First-principles data

| Crystal | Symmetry | System | Functional | Result |
|---|---|---|---|---|
| iridium (Ir) | Fm3̄m, cubic | iodine in an interstitial position, most stable site, I next to 6 Ir | r²SCAN | partial charge on iodine from Bader analysis 0.88 e; Bader atomic volume of iodine 12.9 Å³ |
| adsorbate-free Cu (111) facet | - | I atom (bonded to C, and to 2 Cu of the surface) of intact adsorbed CH3I, coverage 1.14 per nm² | r2SCAN on r2SCAN+rVV10 geometries | ground-state Bader charge of I 0.08 e; final-state partial charge on I from Bader analysis, including the charge of the core hole 0.26 e; screening electrons gained by the adsorbate with the core hole (Bader count, which overstates charge transfer) 0.82 |